Crystal & Space group & Theory & V/N [Å^3/atom] \\
\hline
FePt$_{3}$Ni$_{3}$ & R3m & EAM (force field) & 12.6 \\
In$_{3}$Te & Imm2 & PET-OMAD-S (machine-learned potential) & 27.9 \\